DFT results

α-cristobalite SiO2(101) with 2.4 OSiMe3 and 2.4 OH per nm², C atom (in a molecule with no bond to the surface; bonded to 2 O and C) of intact adsorbed acetic acid, coverage 0.61 per nm² by r²SCAN+rVV10 (remark: one of several forms of this termination; at best metastable, as a reacted form is lower) → minimum C–O bond length 1.22 Å, longest C–O bond length 1.33 Å, C–C bond length 1.50 Å, height relative to the topmost heavy atom of the surface before adsorption -0.9 Å
gaseous Ti(CH2SiMe3)Cl3, name: trichloro(trimethylsilylmethyl)titanium by binary-encounter-Bethe (BEB) theory on Hartree-Fock orbitals with an ωB97M-V threshold (remark: not checked against measurements; Hartree-Fock's electronic state may differ from DFT's) → 70 eV total electron ionisation (EI) cross-section 25.7 Å², 100 eV total electron ionisation (EI) cross-section 25.0 Å², 200 eV total electron ionisation (EI) cross-section 19.6 Å², 500 eV total electron ionisation (EI) cross-section 11.4 Å², 1000 eV total electron ionisation (EI) cross-section 6.88 Å²
a-In–Ga–Zn–O with cation ratio In:Ga:Zn = 1:3:6, Zn atom (bonded to 4 O; 3.05 Å from the defect) at interstitial H (charge +1; as a hydroxyl; nearest metals Zn at 2.4 Å, Zn at 2.5 Å, Zn at 2.7 Å, Ga at 2.9 Å and In at 2.9 Å) by HSE06 on r²SCAN geometries (remark: such values missed their lab check; a learned potential made the glass) → ⁶⁷Zn quadrupolar coupling constant C_Q -15.3 MHz
clean Mo(110), MoO2Br2 adsorbed on a full inhibitor layer of bis(dimethylamino)dimethylsilane (bound by SiMe2(NMe2)2 → SiC6H17N2* + ½ H2; 2.0 per nm²), A = 1.54 nm² per cell by r²SCAN+rVV10 (remark: not checked against measurements; it binds more strongly between the inhibitors; the adsorbed precursor is ionized, so this holds only at about one per cell) → molecular ΔE_ads (negative for binding) -1.56 eV
gaseous N,N'-dimethyl-2,4-pentanediimine (enamine) (Hnacnac), N atom (bonded to 2 C; accepting an H bond from N), isolated molecule by HSE06 ΔSCF on r²SCAN+rVV10 geometries → N 1s binding energy (referenced to the vacuum level, calibrated to one measured line) 402.78 eV, N 1s binding energy shift relative to N bonded to 3 H in gas-phase NH3 -2.74 eV
otherwise uncovered (001) face of silicon in its 2×1 reconstruction, band of the bend of GeH bonded to three Si (4 modes per cell) at the reacting site before the step H* + H* → H2(g) (at neighbouring atoms of two dimers in one row (Ge-H and Ge-H)), in-plane cell area of 2.4 nm² by DFT (PBEsol) (remark: not checked against measurements; rough, from few k-points) → in-plane IR intensity per cell (x + y) 1200 km/mol
BN in F-43m, interstitial Cu at the coherent twin boundary on (111), a rotation twin, charge +1 by r2SCAN meta-GGA → copper Bader net charge at the most energetically favourable site within the fault 0.55 e, dNN(Cu), lowest-energy fault site 1.741 Å, QTAIM charge of Cu at a site remote from the fault 0.56 e, nearest-neighbor distance of Cu far from the fault 1.757 Å
N2O(a) → NO(a) + N(a) on the Ni(111) facet by r²SCAN+rVV10//rev-vdW-DF2 (remark: the same calculation in rev-vdW-DF2 missed its lab check) → activation energy from the adsorbed reactant 0.63 eV, apparent activation energy relative to the gas-phase reactant -0.33 eV
R3m-phase InGaZnO4 doped on the Ga site at Nb/(Nb + Ga) = 11.1 at.% (1.4×10²¹ Nb atoms/cm³), non-SOC calculation, crystal with distinct Ga and Zn layers, ordered array of charge-neutral dopants, local symmetry Cs, undoped lattice constants from r2SCAN by HSE06 on r²SCAN geometries (remark: not checked against measurements; another form is close in energy, and other methods may prefer it) → Fermi energy referenced to the CBM (RBA, dopant-free host, same electron density) 1.329 eV, DOS at the Fermi level in the rigid-band approximation (undoped host, same electron density) 2e+21 per eV per cm³
monoclinic HfO2 (P21/c), 6.25% Ce on cation sites, with adjacent dopant planes stacked along the polar phase's c axis, Hf30Ce2O64 cell at its equilibrium lattice parameters by r2SCAN meta-GGA (remark: not checked against measurements) → average ion-clamped dielectric constant ε∞ 4.68
gas-phase reaction InCl(OiPr)2 → In(OiPr)2 + Cl by a collision-limit estimate on r²SCAN-D4//PBE0-D3(BJ) (remark: not checked against measurements) → log10 of the upper-bound first-order rate constant (s⁻¹) in the high-pressure limit at 200 °C -22.9, log10 of the upper-bound first-order rate constant (s⁻¹) in the high-pressure limit at 300 °C -16.0, log10 of the upper-bound first-order rate constant (s⁻¹) in the high-pressure limit at 400 °C -11.1
tetragonal (P42/nmc) ZrO2:Al with Al at a cation-site fraction of 6.25% and compensating V_O at an O-site fraction of 1.56%, epitaxially strained to the (111) plane of the polar phase at -3% biaxial strain, in its own lowest-energy orientation, single Zr30Al2O63 SQS by r²SCAN+rVV10 (remark: the tetragonal cell is distorted, and is tetragonal only on average) → mass per unit volume 5.929 g/cc, effective polar phonon frequency 242 cm-1
wurtzite gallium nitride in P63mc, #186, interstitial O, defect charge +1, spin moment 1 μB, scattering by free carriers excluded, direction-averaged by HSE06 (partly with r²SCAN force constants) + T-matrix and Boltzmann transport (remark: the same calculation in r2SCAN missed its lab check on dopants that give free carriers; the defect's scattering is probably a little low; leaves out scattering by the defect's spin or reorientation; from a small supercell, whose images affect the defect strongly) → concentration of defects at which the phonon thermal conductivity at 300 K falls by 10% 1.1e+19 cm^-3, concentration of defects at which the phonon thermal conductivity at 300 K falls by 50% 1.7e+20 cm^-3
monoclinic (P21/c) Hf0.5Zr0.5O2 with Y on 6.25% of the cation sites, Gd on 6.25% of the cation sites and compensating vacancies on 3.12% of the O sites, stress-free, one quasi-random Hf14Zr14Y2Gd2O62 cell by HSE06 hybrid DFT → mean static dielectric constant at fixed strain 18.0, ε_min^S (static, smallest principal value) 15.8, intermediate principal component of the static permittivity tensor (clamped) 18.4, highest principal component of the static clamped-strain permittivity 19.9
LaRuSi3 in I4mm, #107, structure optimized with r2SCAN by LAK → Fermi velocity averaged over the Fermi surface 6.43 ×10⁵ m/s
amorphous HfO2 surface bearing 6.7 OH groups per nm², full inhibitor layer of 1,3-dimethylimidazol-2-ylidene (bound by IMe + H* → C5H9N2*), 0.8 molecules per nm² in a 1.19 nm² surface cell by r²SCAN+rVV10 (remark: one more molecule would fit; one patch of a glass that a learned potential made) → A_vdW/A_surface, with A_vdW the area covered by the molecules' van der Waals spheres 0.33, largest pinhole diameter 7.9 Å, mean z_top of the molecules above the surface 2.0 Å
prereactive complex in the gas-phase abstraction reaction of MoO2I2 with CH3 forming MoO2I and CH3I, doublet state by ωB97X-D3(BJ) → r(Mo–I) of the scissile bond 2.57 Å, Mo-I MBO (bond broken on reaction) 1.13, C–I distance (bond formed in the reaction) 3.87 Å, Mayer bond order (MBO) of the C–I bond created during the reaction 0.00
[Cu(C2H8N2)(H2O)3]2+ in water, square pyramidal, doublet, ligand bound by 2 amine N; ligand, in any protonation state: ethylenediamine by B3LYP-D4/C-PCM with no outer waters → highest ν_harm 3837 cm-1
bromine adatom layer on the TiN(100) surface exposing both nitrogen and titanium, in-plane cell area 1.07 nm² by rev-vdW-DF2 → work function for an areal density of 3.7 adsorbates per nm² 5.65 eV, average QTAIM (Bader) charge per adsorbate at 3.7 nm⁻² -0.53 e, work function for an areal density of 5.6 adsorbates per nm² 5.90 eV, average QTAIM (Bader) charge per adsorbate at 5.6 nm⁻² -0.48 e, work function for an areal density of 6.5 adsorbates per nm² 5.96 eV, average QTAIM (Bader) charge per adsorbate at 6.5 nm⁻² -0.45 e
amorphous InGaZnO4 quenched at 3 K/ps, O atom (bonded to 2 In and 1 Ga; to 2 In and 2 Ga without the defect; 3.07 Å from the defect) at an O vacancy holding one H (charge +1; as H on metal; the missing O was bonded to 1 In, 1 Ga and 2 Zn; nearest metals Zn at 1.7 Å, Zn at 1.8 Å, Ga at 2.1 Å, In at 3.0 Å and Zn at 3.2 Å) by HSE06 on r²SCAN geometries (remark: such values missed their lab check; a learned potential made the glass; includes a lasting rearrangement of the glass) → ¹⁷O quadrupole coupling C_Q (eQV_zz/h) -4.27 MHz
H* + Ta(CH3O)5* → CH3OH* + Ta(CH3O)4* on Si-terminated TaSi2(10-12) by rev-vdW-DF2 (remark: this method missed its lab check; the saddle is only one stage's, and another may be higher; DFT didn't follow the whole path) → energy barrier measured from the isolated adsorbed reactants 1.60 eV
corundum (alumina), H-O pair (H_{i}–O_{i}), charge +1, atom: Al with 6 O at 1.76 to 2.29 Å, 2.1 Å from the defect by r2SCAN meta-GGA → QTAIM atomic charge of Al in the ground state 2.50 e, Δq_Bader(Al) relative to the pristine bulk -0.01 e
Si-terminated IrSi(011) slab (axes b < a < c) carrying adsorbed CH3C(O)CHCCH2 by r²SCAN+rVV10//rev-vdW-DF2 (remark: the same calculation in rev-vdW-DF2 missed its lab check) → adsorption energy, with more negative values meaning stronger binding -3.31 eV, formation energy taking CH4(g), H2O(g) and H2(g) as reference states 4.80 eV
isolated Tc⁰–Rh⁰ atom pair, zero of energy at infinitely separated atoms, lowest electronic state obtained by scalar-relativistic MP2 (remark: not checked against measurements; less sure, as one determinant describes the pair poorly) → interaction energy at a separation of 1 Å 185.3 eV